crystal & space group & system & functional & remark & result \\
\hline
RbIn₃S₅ & #10 & - & r2SCAN+rVV10 & - & shear modulus of elasticity 20 GPa; Young's modulus (Y) 52 GPa \\
CaGe₃O₄ & #190 & - & r2SCAN & - & density 4.57 g/cm3; formation energy with respect to competing phases 151 meV/atom; energy of cohesion 4.92 eV per atom \\
ScCo2Ga3 & Cmcm & - & r2SCAN+rVV10 & the magnetic order is undecided & net magnetization 0.00 Bohr magnetons per atom \\
In32P31N & P-43m & - & r2SCAN+rVV10 & - & ΔE_f -0.33 eV per atom \\
Sc2WC2 & C2/c & - & r2SCAN & - & ΔE_f -0.57 eV per atom \\
OsAl₂ & #181 & NSP calculation & r2SCAN & - & ΔE_f -0.61 eV per atom \\
CeNi₂Si₂(103) surface & #139 & - & r2SCAN & - & work function φ 3.78 eV \\
GaAs & - & Pb atom occupying a Ga lattice site & the study of a defect (r2SCAN, against HSE06's band edges) & - & defect formation energy E_f (E_F at midgap, most favorable chemical potentials) 0.97 eV \\